{"compound": "orthorhombic Cu3PSe4", "space_group": "Pmn2_1", "system": "(100) slab, terminated by a half layer of Cu2Se2 over CuPSe2, from the bulk band edges", "method": "HSE06", "CBM depth below vacuum [eV]": 4.92}
{"compound": "trigonal strontium zinc nitride (SrZn2N2)", "space_group": "P-3m1", "system": "(0001) slab, terminated by Zn over N, from the bulk band edges", "method": "r2SCAN", "CBM depth below vacuum [eV]": 3.22}
{"compound": "tetragonal manganese tin telluride (MnSn4Te5)", "space_group": "I4", "system": "(100) slab, terminated by SnTe over MnTe, from the bulk band edges", "method": "HSE06", "CBM depth below vacuum [eV]": 3.90}
{"compound": "GaAl3As4", "space_group": "P-43m", "system": "(110) surface, ending in Al2As2 over GaAlAs2, from the bulk band edges", "method": "r2SCAN", "CBM depth below vacuum [eV]": 3.95}